Computed values

Q: What does r²SCAN give for Pd1 Se2 Zr6 (No. 189)?
A: The atomic volume is 20.1 Å3/atom.